Calculated properties

Ir2Ni in Cmcm was studied in HSE06, where its elastic Debye temperature equals 427.4 K. Hf3TiFe8 in R3m (+1.5% equibiaxial strain in (10-10), other strain components zero) was studied in r2SCAN (remark: doubtful), where its density of states within about 0.4 eV of the Fermi level equals 0.501 states/eV per atom, its spin polarisation near the Fermi level equals -4.16 %, its largest spin moment on one atom equals 2.573 μB, its energy relative to the unstrained cell equals 7.058 meV/atom and its mean in-plane stress, positive in tension equals 5.141 GPa. Within optB86b-vdW, TaCu2Al5 in I4/mmm (external pressure of 6 GPa) is found to have a density of states within about 0.2 eV of the Fermi level of 0.373 states/eV per atom. Within vdW-DF2, ZnRhTe in F-43m (+1.2% isotropic strain within the (110) plane) is found to have a volume of 22.3 Å³ per atom. Within r2SCAN, PdNiSn4 in P4/mmm (+0.75% uniaxial strain parallel to [001]) is found to have a lattice constant a of 4.464 Å, a lattice constant c of 6.474 Å, a density of 8.239 g/cm³, a mean distance to the nearest neighbour of 2.734 Å, a shortest distance from Sn to its first shell of neighbours of 2.722 Å and a longest distance from Sn to its first shell of neighbours of 3.357 Å. Al2InAs3 in Cmc21 (-0.75% uniaxial strain parallel to [001]) was studied in optB88-vdW, where its theoretical band gap equals 1.18 eV. Within rSCAN, antifluorite dicalcium germanide (remark: doubtful: it includes the strain energy of another functional's geometry) is found to have a formation energy of -0.70 eV per atom. Within MACE-MPA-0 (machine-learned potential), AuCu2Al in P4/mmm is found to have a lowest optical phonon at the zone centre (negative if imaginary) of 82.87 cm⁻¹. FeNi3Pt4 in I4/mmm was studied in EAM (force field), where its bulk modulus equals 213 GPa. Within r2SCAN, Hf2Ti2PdCu in Cmmm (-3.6% isotropic strain within the (001) plane) is found to have a volume of 16.8 Å³ per atom. Within r2SCAN, Ga6AlSb3As4 in Imm2 is found to have a volume of 25.3 Å³ per atom. Within r2SCAN, Ga3Al5As3Sb5 in R3m is found to have an elastic constant C44 of 32.26 GPa, a Poisson's ratio (Hill average) of 0.251, a Vickers hardness (empirical estimate) of 5.421 GPa, a longitudinal speed of sound in a polycrystal of 4.865 km/s, a transverse speed of sound in a polycrystal of 2.805 km/s and an elastic Debye temperature of 309.9 K.